First-principles data

Yb2Ra3O5Te (P4/mmm) / r2SCAN meta-GGA / net magnetic moment μ 0.00 μB per atom
barium vanadium sulfide (Cc) / r2SCAN meta-GGA / net magnetic moment μ 0.20 μB per atom
barium lanthanum oxide (Ba3LaO4) (Pmn2_1) / r2SCAN meta-GGA / net magnetic moment μ 0.00 μB per atom
lanthanum tin phosphide (La4SnP2) (Cmcm) / r²SCAN+rVV10 / net magnetic moment μ 0.00 μB per atom
Sr3CoTaO7 (Aea2) / r²SCAN+U / net magnetic moment μ 0.00 μB per atom
La-Ir compound LaIr3 (R-3m) / r²SCAN0 / net magnetic moment μ 0.00 μB per atom
Sr5As3 (P63/mcm) / r²SCAN+rVV10 / net magnetic moment μ 0.00 μB per atom
Ca4PS2 (Cmcm) / r²SCAN+rVV10 / net magnetic moment μ 0.00 μB per atom
Sr2Ga (I4/mmm) / r²SCAN+rVV10 / net magnetic moment μ 0.00 μB per atom
SrZnPu2N4 (Cmcm) / r2SCAN meta-GGA / net magnetic moment μ 1.00 μB per atom
strontium nickel nitride (SrNiN) (P4_2/mmc) / r2SCAN meta-GGA / net magnetic moment μ 0.00 μB per atom
magnesium cobalt iron oxide (MgCoFeO4) (P4_122) / r²SCAN+U / net magnetic moment μ 0.00 μB per atom
barium aluminum germanide (Ba3AlGe2) (Pnma) / r2SCAN meta-GGA / net magnetic moment μ 0.00 μB per atom
Cs2N2F (C2/m) / r²SCAN+rVV10 / net magnetic moment μ 0.00 μB per atom
Ba-Ir-Au compound Ba8IrAu2 (C2/m) / r²SCAN+rVV10 / net magnetic moment μ 0.01 μB per atom
potassium chromium fluoride (K2CrF8) (C2/m) / r2SCAN meta-GGA / net magnetic moment μ 0.00 μB per atom